Calculated properties

## SiO₂ (amorphous, dried, strained exposed Si, 1.4 free OH/nm²), reaction HfCl4 → HfCl3* + Cl* at a full inhibitor layer of aniline (bound by aniline → C6H6N* + H*; 1.4 per nm²), 1.45 nm² supercell, gas pressure 10 Pa
transition-state theory on r2SCAN+rVV10 results
remark: not checked against measurements; an unconfirmed saddle; one patch of a glass that a learned potential made; the slab has a lower form; with estimated vibrations
log10 of the pre-exponential factor for the reaction from the adsorbed state in s⁻¹ at 250 °C: 13.8
log10(k/s⁻¹) from the adsorbed state at 250 °C: 0.0

## clean Ru(0001) surface, reaction [C2H3O2]* + MoO2Cl2 → Cl* + [C2H3O2]MoO2Cl* at a full inhibitor layer of acetic acid (bound by AcOH → C2H3O2* + ½ H2; 7.6 per nm²), 1.57 nm² supercell, gas pressure 10 Pa
transition-state theory on r2SCAN+rVV10 results
remark: not checked against measurements; a lower path may exist; an unconfirmed saddle; the adsorbed precursor is ionized, so this holds only at about one per cell; with estimated vibrations
log10 of the pre-exponential factor for the reaction from the adsorbed state in s⁻¹ at 400 °C: 12.3
log10(k/s⁻¹) from the adsorbed state at 400 °C: 0.6